First-principles data

| compound | space group | system | experimental value | theory | remark | result |
|---|---|---|---|---|---|---|
| La2Au4CdGe | R-3m | - | - | SevenNet-l3i5 (machine-learned potential) | doubtful: it relaxed to a cell whose proportions differ from the given one's by over 8% | Hill shear modulus 6.18 GPa; aggregate Young's modulus Y (VRH) 18.05 GPa; C11 111.4 GPa; C12 77.78 GPa; C13 64.84 GPa; C33 72.35 GPa |
| In2AlP2As | I-4m2 | - | - | MACE-MPA-0 (machine-learned potential) | - | Hill shear modulus 30.49 GPa; aggregate Young's modulus Y (VRH) 80.11 GPa; C11 122.7 GPa; C12 33.19 GPa; C13 58.38 GPa; C33 100.1 GPa |
| Cu3In2ScO6 | P-3m1 | - | - | MACE-MPA-0 (machine-learned potential) | - | Hill shear modulus 34.41 GPa; aggregate Young's modulus Y (VRH) 94.02 GPa; C11 164.7 GPa; C12 69.33 GPa; C13 83.84 GPa; C33 292.5 GPa |
| Cd2MgF6 | P-3m1 | - | - | DFT (LDA) | - | Hill shear modulus 34.01 GPa; aggregate Young's modulus Y (VRH) 93.57 GPa; C11 159.8 GPa; C12 103.7 GPa; C13 108.8 GPa |
| Ti4PdPt3Sn4 | P-43m | - | - | PET-MAD-S 1.6 (machine-learned potential) | - | Hill shear modulus 55.80 GPa; aggregate Young's modulus Y (VRH) 146.8 GPa; C11 196.9 GPa; C12 100.1 GPa; C44 61.38 GPa; isotropic Poisson ratio (VRH) 0.315 |
| IrMoO5 | Amm2 | - | - | SevenNet-0 (machine-learned potential) | - | Hill shear modulus 41.36 GPa; aggregate Young's modulus Y (VRH) 115.1 GPa |
| Zn4GeSiO8 | I-4 | - | - | MACE-MPA-0+D3(BJ) (machine-learned potential) | - | Hill shear modulus 38.39 GPa; aggregate Young's modulus Y (VRH) 104.5 GPa; C11 148.2 GPa; C12 107.8 GPa; C13 111.5 GPa; C33 168.6 GPa |
| WS2 | P6_3/mmc | - | WS2 (P63/mmc): Young's modulus 302.4 GPa (monolayer) | SevenNet-l3i5+D3(BJ) (machine-learned potential) | - | Hill shear modulus 28.60 GPa; aggregate Young's modulus Y (VRH) 73.45 GPa; C11 205.0 GPa; C12 92.07 GPa; C13 10.97 GPa; C33 43.80 GPa |
| ordered Ge0.2Sn0.8 | R-3m | - | - | DFT-PBEsol | - | Hill shear modulus 22.78 GPa; aggregate Young's modulus Y (VRH) 58.46 GPa; C11 77.63 GPa; C12 31.07 GPa; C13 25.43 GPa; C33 85.35 GPa |
| AlNbO4 | I-4m2 | on the lattice of ScNbO4 | - | DFT-PBEsol | - | Hill shear modulus 57.93 GPa; aggregate Young's modulus Y (VRH) 146.5 GPa; C11 190.2 GPa; C12 62.15 GPa; C13 69.07 GPa |
| Rb4RuS4 | P-43m | - | - | PET-OMat-S (machine-learned potential) | - | Hill shear modulus 5.96 GPa; aggregate Young's modulus Y (VRH) 14.98 GPa; C11 19.88 GPa; C12 5.50 GPa; C44 5.25 GPa; isotropic Poisson ratio (VRH) 0.257 |
| ZnSiSb2 | P3m1 | - | - | SevenNet-0 (machine-learned potential) | - | Hill shear modulus 8.98 GPa; aggregate Young's modulus Y (VRH) 25.43 GPa; C11 60.69 GPa; C12 45.69 GPa; C13 39.67 GPa; C33 84.53 GPa |